DFT results

HSE06 predicts that InGaB2N4 (Amm2) (+3.6% uniaxial strain along [010], other dimensions held) has a calculated Eg of 2.96 eV. HSE06 predicts that InAlO3 (R-3, rhombohedral) has a calculated Eg of 4.30 eV. HSE06 gives ordered InAs0.2Sb0.8 (Cm, monoclinic) a calculated Eg of 0.21 eV. HSE06 predicts that TiCu2Al (P63/mmc) has a calculated Eg of 0.00 eV. mTASK predicts that Cs2RbRhF6 (R-3) (+2.25% shear strain between [11-20] and [0001]) has a calculated Eg of 3.28 eV. LDA gives LuSbSe (I4/mmm, tetragonal) a calculated Eg of 0.00 eV. HSE06 gives HfCuSn (P63mc) (-1% uniaxial strain along [1-100]) a calculated Eg of 0.00 eV. DD-PBE0 predicts that AlSiS (R-3m, rhombohedral) has a calculated Eg of 1.73 eV.